A Ga atom (bonded to 4 O; 3.81 Å from the defect) at an O vacancy holding one H (charge -1; as H on metal; the missing O was bonded to 1 In and 2 Ga; nearest metals Ga at 1.8 Å, Ga at 2.0 Å, In at 2.5 Å, Zn at 3.3 Å and Ga at 3.4 Å) in In-Ga-Zn oxide (amorphous, 1:4:1 metal atomic ratio) was studied in HSE06 on r2SCAN geometries (remark: such values missed their lab check; a learned potential made the glass; it may ionize in a larger cell; metals trap two of the electrons, and in HSE06 such forms are almost never as stable as charge +1), where its C_Q(⁷¹Ga) equals 13.4 MHz. Within RPBE, an O vacancy near the interface of amorphous La2O3 on amorphous SiO2 (5.9 Å into the amorphous SiO2 from interface 1, total charge 0, reaction: Si-Si + HF → Si-F + H-Si) (remark: one path at one site in one model; an end point may not be fully relaxed; not checked against measurements) is found to have an E_a (forward) of 0.96 eV, an energy of the transition state relative to the final state of 2.53 eV and an E_FS − E_IS of -1.57 eV. Within TASK, Al₂O₃/GaN(0001) with F_N near the interface (at a depth of 0.4 Å in GaN, measured from interface 1 between its Ga face (0001) and Al₂O₃) (remark: one site in one model; includes a wider rearrangement of the stack; the same calculation in HSE06 missed its lab check) is found to have a thermodynamic charge-state transition energy (+2/0) from the valence band top of GaN of 1.88 eV and a thermodynamic charge-state transition energy (0/-2) from the valence band top of GaN of 2.95 eV. Within DD-RSH-CAM, interstitial Ta in MgAl2O4 spinel (Fd-3m) (remark: a lower state may be missing; this method missed its lab check on levels) is found to have a 0–0 transition energy for hole capture starting from charge state +3 of 4.97 eV, a relaxation energy for hole capture in charge state +3 of 1.47 eV, an average phonon energy ⟨ħω⟩ for hole trapping at a defect of charge +3 of 93 meV, a Huang–Rhys factor S (lower bound, hole capture, q = +3) of 15.9, a ΔE_b (classical, nonradiative hole capture, q = +3) of 2.09 eV and an emission maximum assuming radiative hole capture by a center of charge +3 of 3.50 eV. Within HISS, W on Ga's site with added H near the interface of amorphous Al2O3 on amorphous InGaZnO4 (2.6 Å into the amorphous InGaZnO4 from interface 2) (remark: one site in one model; includes a wider rearrangement of the stack; an unsure charge correction; its depth differs with its charge; not checked against measurements) is found to have an energy of reaction for passivation, atoms referenced to H₂ molecules, Fermi energy at midgap of a-InGaZnO₄ (negative = exothermic) of -2.51 eV. A Zn atom (bonded to 4 O at 1.94 to 2.02 Å) in In-Ga-Zn oxide (amorphous, 3:2:1 metal atomic ratio) (pristine structure from quench run 7) was studied in r2SCAN (remark: such values missed their lab check; a learned potential made the glass), where its ⁶⁷Zn NMR quadrupolar coupling parameter C_Q equals 13.4 MHz and its quadrupolar asymmetry equals 0.88. ZrO₂ (polar orthorhombic, No. 29) doped with Ba and Nb on 6.25% and 12.5% of the cation sites respectively (stress-free boundary conditions, one quasirandom Zr₂₆Nb₄Ba₂O₆₄ simulation cell, whole-cell polarization switching that swaps polar and spacer layers) was studied in r2SCAN+rVV10 (remark: not checked against measurements), where its energy barrier to polarisation reversal, ΔE_b equals 35.9 meV per formula unit, its energy of the switched state referenced to the as-built state, dopants staying on the same sites equals -6.7 meV per formula unit and its c-axis spontaneous polarization, half the polarization change on switching equals 49.3 μC/cm². Within PBEsol, the band of the bend of NH bonded to Mo and N (mixed with the rock of NH2 bonded to N; the higher in wavenumber of 2 such; one mode per cell) at the reacting site after the step N-MoF5* + N2H4 → N-MoF4(NHNH2)* + HF (earlier: MoF6 binds at N-H and loses F as HF; one surface proton had also moved) on β-Si₃N₄(0001) with surface densities of 6.0 nm⁻² for NH₂ and 6.0 nm⁻² for NH (1.5 nm² supercell) (remark: not checked against measurements; the product may have lower forms) is found to have a per-cell infrared absorption intensity for light polarized normal to the surface of 0.7 km/mol. An ordered monolayer of the carboxylic acid C12H25NO2 (R-COOH → RCOO* + ½ H2, R = 11-aminoundecyl) on bare (110)-oriented molybdenum surface (surface density 3.58 molecules per nm², 1 in each cell) was studied in rev-vdW-DF2 (remark: this kind of calculation missed its lab check; a carboxylate has bent over, and binds through its carbon too), where its SAM thickness (uncoated surface's top atom to molecules' top atom, H atoms excluded) equals 11.3 Å. Within r2SCAN+rVV10 on r2SCAN geometries, iridium interstitial in amorphous In₂O₃ (midgap Fermi level) (remark: not checked against measurements; a learned potential made the glass; no lower charge was tried; the cell was lower at charge 0, +1, +2 and +3, which isn't counted) is found to have a lowest-energy charge state of -1 e. a Ge dangling bond (O_3≡Ge•) near the nitrided GeO₂/Ge(001) interface (5.1 Å into the amorphous GeO2 from interface 1, total charge 0, reaction: Ge• + HF → Ge-F + H) was studied in LC-ωPBE (remark: one path at one site in one model; an end point may not be fully relaxed; not checked against measurements), where its reaction energy ΔE_r with non-interacting reactants and non-interacting products equals 0.47 eV. Within PBE0-D3(BJ)//ωB97X-D3(BJ), gaseous TeH(NMe2) (name: (dimethylamido)hydridotellurium) (remark: not checked against measurements; the ion is at best metastable) is found to have an adiabatic IP of 7.37 eV. Within rev-vdW-DF2, SiHI₂* on ScSi(010) (Sc/Si termination, cell with c < a < b) (remark: some starts fell apart, so it may be short-lived) is found to have a shortest I-Sc distance (adsorbate I, surface Sc) of 2.95 Å, a shortest Si-Sc distance (adsorbate Si, surface Sc) of 2.73 Å, a max. I-Si bond length (adsorbate) of 2.84 Å and a Si–H bond distance in the adsorbate of 1.52 Å. Within RPBE on rescaled r2SCAN geometries, an added carbon atom in amorphous Ta₄N₅ (in one cell, at the highest saddle of the easiest endless path, with nearby atoms N 1.44, Ta 2.03, Ta 2.16, Ta 2.26, Ta 2.44 Å away, without zero-point energy) (remark: not checked against measurements; a cell of the glass isn't fully settled; the settled glass's own saddles weren't calculated, which makes the barrier unsure; a most stable site has a host atom moved to another place, and a lower one may have been missed; an unconverged hop may be higher; for H in metallic glasses such barriers are mostly above the measured ones; a learned potential made the glass) is found to have an activation energy for diffusion of 3.42 eV. An In atom (bonded to 6 O; 3.55 Å from the defect) at interstitial H (charge -1; as H on metal; nearest metals Zn at 1.6 Å, In at 1.9 Å, Ga at 3.4 Å, Zn at 3.5 Å and Zn at 3.5 Å) in In-Ga-Zn oxide (amorphous, 2:1:2 metal atomic ratio) was studied in r2SCAN (remark: such values missed their lab check, which had only other elements; a learned potential made the glass; usually not the lowest form at this charge), where its ¹¹⁵In NMR quadrupolar coupling parameter C_Q equals -297 MHz and its quadrupolar asymmetry equals 0.68. CH₃O adsorbates on η2-CuAl(001) with Al/Cu termination, b < c < a axis convention (1.23 nm² surface supercell) was studied in r2SCAN+rVV10//rev-vdW-DF2 (remark: not checked against measurements; the surface itself rearranges; may be far too high, as forms that rebuild the surface were set aside), where its mean energy of formation per adspecies at a surface density of 8.9 nm⁻², relative to CH₄(g), H₂O(g) and H₂(g) equals -0.10 eV and its mean energy of formation per adspecies at a surface density of 9.7 nm⁻², relative to CH₄(g), H₂O(g) and H₂(g) equals 0.07 eV. Within ωB97M-V//ωB97X-D3(BJ), the reaction of W(NH₂)₂F₄ with NH₃ to form W(NH₂)₃F₃ and HF in the gas phase (remark: this method missed its lab check on transition metals' reaction enthalpies) is found to have an enthalpy of reaction at 298 K of 46.8 kJ/mol, a molar Gibbs energy change on reaction at 100 °C and a pressure of 1 bar of 53.3 kJ/mol, a molar Gibbs energy change on reaction at 200 °C and a pressure of 1 bar of 54.6 kJ/mol, a molar Gibbs energy change on reaction at 300 °C and a pressure of 1 bar of 55.7 kJ/mol and a molar Gibbs energy change on reaction at 400 °C and a pressure of 1 bar of 56.6 kJ/mol. An In atom (neighbours O at 2.10, 2.15, 2.16, 2.19 and 2.20 Å; nearest metal Zn at 2.99 Å; 2.3 Å from the defect) at an O vacancy with one H 3.5 Å away (charge 0; as H on metal; the missing O was bonded to 3 In; the metals nearest to the vacant site are In at 2.0 Å, In at 2.3 Å, In at 2.5 Å, In at 2.8 Å and Zn at 3.4 Å) in In-Ga-Zn oxide (amorphous, 5:1:6 metal atomic ratio) was studied in LAK on r2SCAN geometries (remark: not checked against measurements; a learned potential made the glass; it may ionize in a larger cell; the isotropic part lacks core polarization; this form is never the stable one in HSE06), where its ¹¹⁵In isotropic hyperfine coupling constant equals 48.0 MHz, its ¹¹⁵In hyperfine interaction along the principal axis of weakest coupling equals 38.0 MHz, its ¹¹⁵In hyperfine interaction along the principal axis of second-strongest coupling equals 39.0 MHz and its principal hyperfine parameter A_ii of ¹¹⁵In (largest in magnitude) equals 66.0 MHz. Ar trapped at a vacancy of Si in RuSi (Pm-3m) (Ar next to 8 Ru and 6 Si, including the vacancy's formation, Ar taken from Ar gas, removed Si referred to the pure element) was studied in RPBE on rescaled r2SCAN geometries (remark: not checked against measurements), where its solution energy without ZPE correction equals 7.57 eV and its dissolution energy with r2SCAN zero-point correction equals 7.62 eV. Within PBEsol ΔSCF on r2SCAN+rVV10 geometries, a C atom (in C2H3O2, which has no bond to the surface; bonded to 3 H and C) of reacted acetic acid (split into C2H3O2 (with no bond to the surface) and H (on N)) on GaN(0001) with 75% NH₂ and 25% NH₃ on the top-layer Ga sites (adsorbed at a surface density of 0.95 × 10¹⁴ per cm²) (remark: its lab check passed, but had no case like this; the slab has an unscreened polarization field; the slab's own field lowers the top's lines by roughly 0.2 eV against the substrate's; other products may be lower) is found to have a BE(C 1s) relative to E_vac of the surface prior to adsorption (single-line experimental calibration) of 288.89 eV. The gallium–magnesium complex (Ga_Si–Mg_Si) in 4H-silicon carbide (lowest-energy configuration for each charge state) was studied in DD-r2SCAN (remark: the pair may not be bound; not checked against measurements), where its relaxation volume in charge state -2 with the Fermi level at the valence band maximum equals 12.4 Å3, its charge-state -2 relaxation volume, Fermi level pinned to the conduction band edge equals 11.5 Å3, its slope of defect formation energy vs. (001) biaxial tensile strain, charge state -2, Fermi level at VBM equals -339 meV/%, its minimum ∂E_form/∂ε over orientations, uniaxial tension along [100] with lateral relaxation, charge state -2, Fermi level at E_v equals -140 meV/% and its formation energy change per unit tensile strain under [100] uniaxial stress, highest value over orientations, q = -2, E_F at the valence band maximum equals -133 meV/%. Within ωB97X-D3(BJ), the gas-phase ligand exchange SiH(CH3)2(N(CH3)2) + AlH3 → SiH2(CH3)(N(CH3)2) + AlH2(CH3) is found to have a ΔS of reaction at 1 bar and 298 K of 22.6 J/(mol K) and a ΔZPVE from reactants to products of 2.0 kJ/mol. cobalt aluminide (CoAl) (Pm3̄m) ([221] tensile deformation with full transverse and shear relaxation) was studied in PBEsol (remark: not checked against measurements; in r2SCAN an instability sets in before the peak), where its nominal tensile strain at the stress maximum equals 22.5 %. The reaction Si* + 2 BF3(g) → [2 B in Si's place, with 2 F adsorbed]* + SiF4(g) at a top Si atom (originally bonded to 4 O) on amorphous SiO₂ containing 1.4 free OH per nm² (surface unit cell of 1.45 nm²) was studied in r2SCAN+rVV10 (remark: not checked against measurements; a state may be metastable; one patch of a glass that a learned potential made; the site is in a strained three-membered ring; the surface is metastable, as it has a lower form), where its energy change of the conversion reaction equals -2.54 eV.